Task: estimate the SevenNet-l3i5 (machine-learned potential) result for CsCl-type uranium monobismuthide.
Answer: elastic constant C11 73.75 GPa, elastic constant C12 76.75 GPa and elastic constant C44 27.97 GPa